Computed values

Calculations on ZnO (space group P63mc) doped with 2.6×10²¹ cm⁻³ B (6.25% of the Zn sublattice) (periodic dopants in charge state q = 0, undoped lattice parameters from r2SCAN, w/o SOC) with LAK on r2SCAN geometries (remark: the same calculation in HSE06 missed its lab check) yield a Drude effective mass in the c direction of the dopant-free host with the same number of electrons in rigid bands of 0.567 mₑ and a rigid-band optical mass m*_opt perpendicular to c of the undoped crystal at matched electron density of 0.586 mₑ.

With r2SCAN+rVV10, we obtain for a C atom (bonded to 3 H and Al; one of 2 alike) of intact adsorbed AlMe2Cl on Si(100)-p(2×2) (clean, buckled dimers) (surface coverage 0.85 nm⁻²) (remark: partly dissociated, with a bond stretched by over 18%; at best metastable, as a reacted form is lower) a bond distance R(C–H) of 1.09 Å, a bond distance R(C–Al) of 1.95 Å and a height z (z = 0 at the top heavy atom of the adsorbate-free surface) of 3.1 Å.

With r2SCAN+rVV10, we obtain for Li and Si co-doped wurtzite GaN (12.5% and 25% of cation sites, respectively) (0 GPa, Ga30Si12Li6N48 quasirandom supercell, single configuration, one polar domain) a frozen-ion piezoelectric stress coefficient e33 of -0.74 C/m2, an internal-strain term of e33 of 1.51 C/m2 and a C33 (clamped-ion) of 488 GPa.

With ωB97X-D3(BJ), we obtain for gaseous IrCp(cod)⁻ (doublet, anion of: (1,5-cyclooctadiene)(cyclopentadienyl)iridium) (remark: the ion is at best metastable) a Hirshfeld charge of the iridium atom of 0.17 e, a q_Hirshfeld(Cp) of -0.54 e, a Hirshfeld charge on the 1,5-cyclooctadiene ligand of -0.64 e, a Hirshfeld atomic spin population of iridium of 0.58, a sum of Hirshfeld atomic spin populations over the Cp ligand of 0.25 and a Hirshfeld spin population on the 1,5-cyclooctadiene ligand of 0.17.

Calculations on a single As dopant replacing a host atom 4.5 Å under the Ti(0001) surface with r2SCAN+rVV10 on rescaled rev-vdW-DF2 geometries (remark: the same calculation in rev-vdW-DF2 missed its lab check on pure metals; magnetic, but relaxed without spin) yield a ΔE for host + AsH3(g) → host with As in place of one Ti + 3/2 H2(g) + Ti(s) of -2.65 eV.

With PBEsol + Landauer transport, we obtain for Al at the Σ19 (116)[1-10] symmetric tilt grain boundary in bcc Mo (substituting for Mo, 3.27 solute atoms per nm²) (remark: the same calculation in r2SCAN missed its lab check on pure metals' clean boundaries; may not be converged) an impurity-induced excess boundary resistance (resistance × area) of 0.052 fΩ m², an areal resistance of 0.872 fΩ m², an average reflection probability R of 52.6 % and a Landauer conductance per unit area of 0.6036 ×10¹⁵ S/m².

With r2SCAN+rVV10//rev-vdW-DF2, we obtain for the reaction CH3NH2* → CH3NH* + H* on Si-terminated Mo3Si(110) (remark: the same calculation in rev-vdW-DF2 missed its lab check) an intrinsic activation energy of the surface step, from the adsorbed reactant of 1.46 eV and a transition-state level on the energy profile, with the gas-phase reactant as zero of 0.09 eV.

With r2SCAN+rVV10, we obtain for one Ag atom on free-standing pristine hexagonal bilayer SiO2 (where it lands) (remark: this method missed its lab check) a perpendicular distance from the mid-plane of the sheet of 4.10 Å.

With r²SCAN, we obtain for NiSi(010) surface (MnP prototype) with one silicon adatom per simulation cell (surface unit cell of area 114 Å²) (remark: not checked against measurements) a k∥-conserving fraction of electron reflection of 0.42 and a fraction of electrons reflected into a different band of 0.60.

With ωB97X-D3(BJ), we obtain for the transition state of the gas-phase oxidative addition Rh(MeCp) + NH3 → RhH(MeCp)(NH2) (triplet pathway) an imaginary frequency magnitude of 1088 cm⁻¹, a Hirshfeld partial charge summed over the first reactant's atoms of 0.07 e and an integrated spin density on the atoms of reactant 1 of 1.66.

Calculations on OH⁻ attack on a GeH(GeH3)2-SiH3 cluster representing SiGe with Ge–Si bond rupture in aqueous medium (explicit solvation by 3 extra waters, 1 molar etchant, direct channel, not via an adduct) with r2SCAN-D4/SMD//B3LYP-D4 (remark: this method missed its lab check; no saddle was found, so a constrained structure stands in for it) yield a Gibbs energy at 25 °C of transition state 1 (Ge–O formation with Ge–Si scission) with respect to the infinitely separated reactants of 126.0 kJ/mol.

Calculations on the aqueous cleavage of the Ge-S bond of Ge(OH)3-SGeH3 (a cluster model of sulfur-passivated germanium) by water (3 further explicit waters, in pure water, an alternative to the lowest path found, associative path) with ωB97M-V/SMD//B3LYP-D4 (remark: this method missed its lab check) yield a Gibbs free energy barrier at 25 °C (largest rise from the reactants or any preceding minimum) of 91.4 kJ/mol.

Calculations on gaseous MgCp⁻ (singlet, anion of: (cyclopentadienyl)magnesium) with ωB97X-D3(BJ) yield a zero-point energy EZP of 2.246 eV.

Calculations on the surface reaction H2(ads) + O(ads) → OH(ads) + H(ads) on Ru(0001) bearing 7.9 preadsorbed O per nm² (simulation cell of 1.02 nm² in the surface plane) with rev-vdW-DF2 (remark: not checked against measurements) yield an energy of reaction with all species adsorbed separately of -0.19 eV.

Calculations on an O atom (bonded to 1 Ga and 3 Zn at 1.97 to 2.04 Å) in amorphous In-Ga-Zn-O (In:Ga:Zn = 3:1:2) (pristine structure from quench run 2) with r2SCAN with semicore states (remark: such values missed their lab check; a learned potential made the glass) yield a ¹⁷O quadrupolar coupling constant C_Q of -2.14 MHz.

Calculations on Mn at the Cu site of the metastable Σ5 (310)[001] symmetric tilt boundary in θ-phase CuAl2 (solute at the Cu site with the most free volume, 1 atom per 0.91 nm²) with r²SCAN (remark: not checked against measurements) yield a segregation energy relative to a substitutional site in bulk CuAl2 (negative = favorable segregation) of -0.11 eV.

Calculations on Te_S in free-standing monolayer 2H-WS2 with r2SCAN+rVV10 (remark: a lower bound, as the guest's own compounds aren't counted; not checked against measurements) yield a formation energy of the neutral defect (W-rich, Te from solid Te) of 0.10 eV and a formation energy of the neutral defect (S-rich, Te from solid Te) of 1.37 eV.

Calculations on a N–Si defect pair (N_O–Si_Hf) in monoclinic hafnium oxide (space group #14) (ground-state configuration in each charge state) with DD-r2SCAN (remark: the supercell may bias an open shell's anisotropy; not checked against measurements) yield a gradient of formation energy against tensile biaxial strain, (001) plane, charge +2, p-type limit (EF at VBM) of 54 meV/% and a linear coefficient of E_f(ε) for uniaxial stress in the [100] direction, ε > 0 in tension, charge state +2, εF at the VBM of 75 meV/%.

Calculations on the gas-phase dissociative ionization e⁻ + Zr(OMe)3(SMe) → Zr(OMe)2(SMe) + OCH3⁺ (rearranged) + 2 e⁻ with ωB97M-V//ωB97X-D3(BJ) (remark: not checked against measurements) yield a thermochemical threshold at 0 K of 12.06 eV.

Calculations on the gas-phase reaction Ti(NiPr2)4 → TiH(NiPr2)3 + iPrN=CMe2 with r2SCAN-D4//PBE0-D3(BJ) (remark: not checked against measurements) yield a one-step enthalpy of the transition state relative to the reactants at 298 K of 186.3 kJ/mol.

With HSE06 on r2SCAN+rVV10 geometries, we obtain for Hf in place of Al at the 180° domain wall on (10-10) in wurtzite AlN (the zigzag inversion boundary IDB*, charge +1, one defect per 185 Å² of wall) (remark: not checked against measurements; uncorrected for its images' field, which can attract the wall) a defect–domain-wall binding energy (positive = attractive) of 0.026 eV and a magnitude of the defect energy difference between the two domains of 0.000 eV.

With transition-state theory on r2SCAN+rVV10, we obtain for the ligand transfer F* + BCl3 → Cl* + BFCl2, which hands Cl to the added Al atom (originally bonded to 5 F; already with 2 Cl in place of as many F) on α-AlF3(01-12) with one extra AlF3 formula unit (lateral cell area of 1.92 nm²) (remark: this method missed its lab check on barriers; a higher saddle may lie on the way; the barrier may be largely the molecule's release from another site) a log10(rate/s⁻¹) per free site, from the gas at 1 Torr and 250 °C of -4.1, a log10(rate/s⁻¹) per free site, from the gas at 1 Torr and 350 °C of -3.2, a base-10 logarithm of the forward rate constant in s⁻¹ at 150 °C, with the adsorbed state as the initial state of -5.5, a base-10 logarithm of the forward rate constant in s⁻¹ at 250 °C, with the adsorbed state as the initial state of -1.9 and a base-10 logarithm of the forward rate constant in s⁻¹ at 350 °C, with the adsorbed state as the initial state of 0.6.

With r2SCAN+rVV10//rev-vdW-DF2, we obtain for the reaction Ni(CH2CHCH2)(Cp)* → Ni(cyclo[CCHCHCHCH])(CH2CHCH2)* + H* on Ni-terminated δ-Ni2Si(100) (axes b < a < c) (remark: this method puts whole depositions too far uphill) an energy of reaction with all species adsorbed separately of 0.16 eV.

With r2SCAN+SOC + Boltzmann transport, we obtain for L11 CuPt (remark: the same calculation in r2SCAN missed its lab check) a ρa(373 K), phonon-limited of 4.52 μΩ·cm, a phonon-limited electrical resistivity along c at 373 K of 8.10 μΩ·cm and a phonon-limited electrical resistivity at 373 K, averaged over directions of 5.30 μΩ·cm.

Calculations on RhCl(ads) on CO-precovered Rh(111) with a CO areal density of 4.0 × 10^14 cm⁻² (simulation cell of 1.01 nm² in the surface plane) with optB88-vdW//rev-vdW-DF2 (remark: the same calculation in rev-vdW-DF2 missed its lab check on clean surfaces) yield a ΔEf (vs. Rh(s), HCl(g), H2(g)) of -0.01 eV and a change in adsorption energy relative to the clean surface (positive = weaker binding) of -0.13 eV.

With ωB97M(2)//PBE0-D3(BJ), we obtain for the gas-phase reaction GeCl3I → GeCl3 + I an enthalpy of bond dissociation at 298 K of 250.8 kJ/mol.

With r²SCAN, we obtain for the (010) 180° DW in polar Pca21-phase Hf0.5Zr0.5O2 (with the tetragonal pattern kept and the polar layers shifted by half a cell, cations ordered in planes that alternate along c) (remark: not checked against measurements) a domain-wall energy of 315.5 mJ/m², a barrier to translate the whole wall by one step with each O remaining in its original cation tetrahedron of 71.4 mJ/m² and a change in polarization across the wall, with oxygen staying in its cation tetrahedron of 103.7 μC/cm2.

With LAK on r2SCAN geometries, we obtain for an In atom (bonded to 6 O; 2.97 Å from the defect) at interstitial H (charge +1; as a hydroxyl; nearest metals In at 2.7 Å, In at 2.8 Å, In at 2.9 Å, In at 3.0 Å and In at 3.1 Å) in amorphous In-Ga-Zn oxide (In:Ga:Zn = 4:1:1) (remark: such values missed their lab check, which had only other elements; a learned potential made the glass; includes a lasting rearrangement of the glass) a ¹¹⁵In quadrupolar coupling constant C_Q of 338 MHz.

With rev-vdW-DF2//r2SCAN+rVV10, we obtain for the reaction H* + H* → H2(g) (recombinative desorption) at the two atoms of one dimer (Ge-H and Ge-H) on H-covered Ge0.875Sn0.125(001) 2×1 surface, epitaxially strained by −1.9% to match Ge (2.56 nm² slab cell) (remark: r2SCAN+rVV10 missed its lab check on barriers; one random arrangement of the alloy) an Ea of 1.79 eV and a reverse barrier height with respect to the products in their adsorbed state of 1.02 eV.

With scalar-relativistic r2SCAN, we obtain for a two-atom system of uncharged Tl and Bi in free space (lowest electronic state found, relative to the separated-atom limit) (remark: not checked against measurements; lacks spin-orbit coupling, which matters here) an interaction energy ΔE_int at 2 Å of 5.261 eV, an interaction energy ΔE_int at 2.2 Å of 1.639 eV, an interaction energy ΔE_int at 2.4 Å of -0.256 eV and an interaction energy ΔE_int at 2.6 Å of -1.026 eV.

Calculations on Pca2₁ ZrO2 with In on 3.12% and Ta on 3.12% of the cation sites (zero external stress, one special quasi-random Zr30InTaO64 cell, domain-wall-free switching with interchange of the spacer and polar layers) with r2SCAN+rVV10 yield a mean anion travel with respect to the cation sublattice of 0.574 Å and a path-averaged Z* per anion of -1.97 e.

With HSE06 on r2SCAN+rVV10 geometries, we obtain for tetragonal (P42/nmc) ZrO2 with Ti on 6.25% of the cation sites (clamped to the polar phase's (001) plane at +1% biaxial strain, in its own lowest orientation, one quasi-random Zr30Ti2O64 cell) (remark: not checked against measurements; the tetragonal cell is distorted, and is tetragonal only on average) a calculated band-gap energy (counting any defect levels) of 5.21 eV.